Compound; Symmetry; System; Functional; Calculated minimum direct energy gap [eV]; lab value
TiGeSi2N4O2; P1; +2% uniaxial strain along [010], other dimensions held; HSEsol; 4.072; -
scandium oxide (Sc2O3); P6/mmm, no. 191; -; DFT-PBE; 1.762; Sc2O3 (Ia-3): band gap = 5.9 eV (single crystal)
PZT 50/50 (Pb2ZrTiO6); R3m, no. 160; -; GW (G0W0@PBE); 3.918; -
tin dioxide (SnO2); P6222, no. 180; -; HSE06@PBE; 3.801; SnO2 (rutile, P42/mnm): band gap = 3.5 eV
fluorite titanium dioxide; -; -; PBEsol+U; 2.268; TiO2 (anatase, I41/amd): smallest direct gap = 3.5 eV
SnSi2N4; Imma; -; DFT-PBEsol; 1.684; -
K2Li8TaNbO10; P1; +0.8% biaxial strain in the (010) plane; DFT-HSE06; 5.718; -
In2O3; Fdd2; -; GLLB-SC; 2.200; In2O3 (Ia-3): band gap = 2.89 eV